Computed values

Crystal  Symmetry  System  Functional  Result
SrMnPdAs2  I-4m2  (100) surface, 6.2 Å film  r²SCAN  magnetic moment 0.76 μB per atom
Mn2Zr2CGe2  I4/mmm  (100) surface, 9.5 Å film  PBEsol  vacuum work function 4.08 eV